1. InGaS2 (P3m1): TASK hole eff. mass (directional harmonic avg.) 0.507 mₑ
2. MgHgSi2P4 (I-4): PBEsol (remark: doubtful) hole eff. mass (directional harmonic avg.) 0.373 mₑ
3. Rb2H2Te (C2/c): optB86b-vdW (remark: doubtful) hole eff. mass (directional harmonic avg.) 3.110 mₑ
4. CuPN2 (I-42d): LDA hole eff. mass (directional harmonic avg.) 1.682 mₑ
5. BaCa3S4 (Cmmm): PBEsol hole eff. mass (directional harmonic avg.) 0.513 mₑ, Hill-averaged shear modulus G_H 35.19 GPa, Young's modulus (Voigt–Reuss–Hill average) 87.43 GPa, maximum zone-centre phonon frequency ω_max of the modelled cell 272.5 cm-1, ν_H 0.242, longitudinal acoustic velocity (polycrystalline average) 5.652 km/s
6. MgBeZn2O4 (P3m1): MS1 hole eff. mass (directional harmonic avg.) 1.099 mₑ
7. BaSe2O6 (R3): optB86b-vdW (remark: doubtful) hole eff. mass (directional harmonic avg.) 1.984 mₑ
8. CdPtH6 (R-3): PBEsol (remark: doubtful) hole eff. mass (directional harmonic avg.) 0.390 mₑ